NaGeSb in P63mc, hexagonal
functional: r2SCAN
D_calc: 4.32 g/cc
energy relative to competing phases: 50 meV atom⁻¹
atomization energy per atom: 2.75 eV per atom

Sc8Sb4S3 in R-3m
functional: r2SCAN
D_calc: 4.62 g/cc
energy relative to competing phases: 150 meV atom⁻¹
atomization energy per atom: 4.74 eV per atom
D(E_F): 0.56 per eV per atom

chromium difluoride dioxide in P21/c, monoclinic
functional: r²SCAN+rVV10
D_calc: 3.31 g/cc
energy relative to competing phases: 115 meV atom⁻¹
atomization energy per atom: 4.27 eV per atom

GaNbO3 in R-3, rhombohedral
functional: r²SCAN+rVV10
D_calc: 4.46 g/cc
energy relative to competing phases: 209 meV atom⁻¹
atomization energy per atom: 5.86 eV per atom